{"formula": "KRu(PO4)2", "sg": "P-1", "xc": "r2SCAN shifted to the HSE06 gap", "calculated absorption edge offset above Eg [eV]": 0.01, "direct absorption onset at α = 10 μm⁻¹ [eV]": 2.55, "optical absorption coefficient for vertical transitions at a wavelength of 589 nm [per μm]": 0.00, "η_max of an ideal 0.5 μm thick solar cell (direct transitions only) [%]": 18.9}
{"formula": "MoSi2-type OsAl2", "xc": "r2SCAN shifted to the HSE06 gap", "calculated absorption edge offset above Eg [eV]": 1.12, "direct absorption onset at α = 10 μm⁻¹ [eV]": 2.59, "optical absorption coefficient for vertical transitions at a wavelength of 589 nm [per μm]": 0.93, "η_max of an ideal 0.5 μm thick solar cell (direct transitions only) [%]": 7.4}
{"formula": "Ca2TiNbO6", "sg": "P2_1/m", "xc": "r2SCAN+U shifted to the HSE06 gap", "calculated absorption edge offset above Eg [eV]": 0.42, "direct absorption onset at α = 10 μm⁻¹ [eV]": 1.76, "optical absorption coefficient for vertical transitions at a wavelength of 589 nm [per μm]": 17, "η_max of an ideal 0.5 μm thick solar cell (direct transitions only) [%]": 22.3}
{"formula": "RbPbAuS2", "sg": "Cmme", "xc": "r2SCAN shifted to the HSE06 gap with spin–orbit coupling", "calculated absorption edge offset above Eg [eV]": 0.95, "direct absorption onset at α = 10 μm⁻¹ [eV]": 2.58, "optical absorption coefficient for vertical transitions at a wavelength of 589 nm [per μm]": 2.9, "η_max of an ideal 0.5 μm thick solar cell (direct transitions only) [%]": 11.9}